r²SCAN gives monoclinic Zn4Pt3Ni2 in C2/m, No. 12 a modulus of rigidity (G) of 52.3 GPa, a tensile modulus of 143 GPa, a Poisson's ratio ν of 0.37, a volumetric mass density of 13.3 g/cm3, a K of 186 GPa and a universal anisotropy index (5G_V/G_R + K_V/K_R − 6) of 1.1.
GW (G0W0@r2SCAN) predicts that cubic WSnCu6Se8 in F-43m, No. 216 has a quasiparticle residue at the top of the valence band of 0.67 and a spectral weight of the quasiparticle peak at the CBM of 0.72.